First-principles data

At the r2SCAN level, the BiAg5Te6(010) surface in No. 12 (thickness t = 6.2 Å) shows a mean distance to the nearest neighbour of 2.827 Å, a distance between the film's outermost nuclei of 4.192 Å and a shortest distance between two atoms of 2.801 Å. According to PBEsol, the BiSO3F(010) surface in No. 11 (thickness t = 7.1 Å) has a mean distance to the nearest neighbour of 1.775 Å, a distance between the film's outermost nuclei of 5.560 Å and a shortest distance between two atoms of 1.509 Å. At the PBEsol level, a (010)-oriented slab of PdTi (~11 Å thick, indexed on the ordered crystal's axes, outermost Pd replaced by Au) shows a mean distance to the nearest neighbour of 2.681 Å, a height between the outermost atoms of 9.201 Å and a distance from a replaced site to the nearest atom of the rest of the film of 2.708 Å. According to PBEsol, a (11-20)-oriented slab of ZnCuPt2Sc4 (thickness ≈ 9 Å, indexed as {110} in the underlying cubic cell, Fe substituted for the outermost Cu) has a mean distance to the nearest neighbour of 2.634 Å, a height between the outermost atoms of 7.057 Å and a distance from a replaced site to the nearest atom of the rest of the film of 2.487 Å. According to r2SCAN, the Al6Au3Sr2(10-10) surface in No. 189 (thickness t = 6.9 Å) has a mean distance to the nearest neighbour of 2.674 Å, a distance between the film's outermost nuclei of 4.785 Å and a shortest distance between two atoms of 2.475 Å. At the r2SCAN level, the MoTa2O6(001) surface in No. 136 (thickness t = 17.0 Å) shows a mean distance to the nearest neighbour of 1.977 Å, a distance between the film's outermost nuclei of 15.82 Å and a shortest distance between two atoms of 1.906 Å. At the r2SCAN level, the AlAg2(110) surface in No. 15 (thickness t = 8.2 Å) (remark: doubtful: a label or description may not fit the structure that was computed) shows a mean distance to the nearest neighbour of 2.641 Å, a distance between the film's outermost nuclei of 6.456 Å and a shortest distance between two atoms of 2.580 Å. According to r2SCAN, the V2NbC(010) surface in No. 63 (thickness t = 4.4 Å) has a mean distance to the nearest neighbour of 2.240 Å, a distance between the film's outermost nuclei of 3.346 Å and a shortest distance between two atoms of 2.228 Å. According to HSE06, the (110) surface of Ag2In2GeO6 in C2/m (9.4 Å film) has a mean distance to the nearest neighbour of 1.981 Å, a distance between the film's outermost nuclei of 7.711 Å and a shortest distance between two atoms of 1.852 Å. According to r2SCAN, the Zn2BaSb2(10-11) surface in No. 164 (thickness t = 10.5 Å) has a mean distance to the nearest neighbour of 2.807 Å, a distance between the film's outermost nuclei of 7.493 Å and a shortest distance between two atoms of 2.575 Å. At the r2SCAN level, the GaAu6Mg5(001) surface in No. 71 (thickness t = 6.9 Å) shows a mean distance to the nearest neighbour of 2.771 Å, a distance between the film's outermost nuclei of 4.742 Å and a shortest distance between two atoms of 2.722 Å. According to r2SCAN, the In3Pd2PtY3(10-10) surface in No. 189 (thickness t = 13.1 Å) has a mean distance to the nearest neighbour of 2.833 Å, a distance between the film's outermost nuclei of 11.50 Å and a shortest distance between two atoms of 2.777 Å.